First-principles data

formula & symmetry & system & theory & E$_{vac}$ − E$_{F}$ [eV] \\
\hline
(10-10) KMo$_{3}$Te$_{3}$ surface & P6$_{3}$/m, no. 176 & - & r2SCAN+rVV10 & 3.2 \\
(115) Nb$_{4}$Au surface & Fmmm, no. 69 & - & r²SCAN & 4.5 \\
(111) perovskite-type LuRh$_{3}$B surface & - & - & PBEsol & 4.7 \\
TaNb3 & Fm-3m & (331) surface & r²SCAN & 4.2 \\
YFe2Si2 & I4/mmm & (103) surface & r²SCAN & 3.9 \\
(112) Zr$_{4}$NiZn surface & I422, no. 97 & no spin & r²SCAN & 3.7 \\
(210) VFe$_{2}$Be surface & Fm-3m, no. 225 & - & r²SCAN & 4.1 \\
(101) Tb$_{2}$Ir$_{2}$Ga surface & C2/c, no. 15 & - & r²SCAN & 3.6 \\